DFT results

Crystal  System  Theory  Remark  Bond length Si-Si [Å]  Bond length Si-Ge [Å]  Shortest bond length Si-O (to the adsorbate) [Å]  Longest bond length Si-O (to the adsorbate) [Å]
clean p(2×2)-reconstructed Si0.5Ge0.5(100) surface with asymmetric dimers  surface Si atom (bonded to Si and Ge, and to 2 O of the adsorbate; 0.8 Å below the adsorbate-free surface's top heavy atom) beside reacted O2 (split into O (on Si) and O (on Ge and Si)), adsorbed at an areal density of 0.82/nm²  r2SCAN+rVV10  one random arrangement of the alloy; other products may be lower  2.34  2.49  1.68  1.80